formula	symmetry	case	theory	remark	result
zinc blende ZnS	F-43m, cubic	Cr replacing Zn	DD-RSH-CAM	this method missed its lab check on levels	FWHM at 300 K of the luminescence from electron capture by a centre of charge +1 0.42 eV
wurtzite BeO	P63mc	interstitial Pt	DD-RSH-CAM	a lower state may be missing; this method missed its lab check on levels	FWHM at 300 K of the luminescence from electron capture by a centre of charge +1 0.86 eV
cubic scandium oxide	Ia-3, cubic	interstitial Ni atom	HSE06	a lower state may be missing; this method missed its lab check on levels	free-to-bound emission linewidth at 300 K (hole capture in charge state +1) 0.74 eV
rhombohedral barium titanate	R3m, rhombohedral	Mo replacing Ba	DD-RSH-CAM	-	FWHM at 300 K of the luminescence from electron capture by a centre of charge +4 0.76 eV
S3SeZn4	P-43m, cubic	Sc replacing Zn, ordered alloy	DD-RSH-CAM	a lower state may be missing; a charge may not be stable; this method missed its lab check on levels	free-to-bound emission linewidth at 300 K (hole capture in charge state 0) 0.34 eV
Ga3AlP4 (gallium aluminum phosphide)	P-43m, cubic	Cr replacing Al, ordered alloy	DD-RSH-CAM	this method missed its lab check on levels	FWHM at 300 K of the luminescence from electron capture by a centre of charge 0 0.27 eV
zirconium silicate	I41/amd, tetragonal	interstitial Co atom	DD-RSH-CAM	a lower state may be missing; this method missed its lab check on levels	free-to-bound emission linewidth at 300 K (hole capture in charge state +1) 0.73 eV
InAlP2 (indium aluminum phosphide)	P-4m2, tetragonal	Rh replacing In	DD-RSH-CAM	-	FWHM at 300 K of the luminescence from electron capture by a centre of charge +1 0.25 eV
normal spinel magnesium aluminate	-	Sr replacing Al	HSE06	a lower state may be missing; not checked against measurements	FWHM at 300 K of the luminescence from electron capture by a centre of charge 0 0.70 eV
polar orthorhombic hafnium oxide	Pca21, orthorhombic	interstitial Fe atom	HSE06	a lower state may be missing; this method missed its lab check on levels	free-to-bound emission linewidth at 300 K (hole capture in charge state +1) 0.64 eV
InAl3P4	P-43m	Pd on In's site, an ordered alloy	HSE06	-	FWHM at 300 K of the luminescence from electron capture by a centre of charge 0 0.26 eV
GaAl3P4 (gallium aluminum phosphide)	P-43m, cubic	Ta replacing Al, ordered alloy	HSE06	-	free-to-bound emission linewidth at 300 K (hole capture in charge state 0) 0.22 eV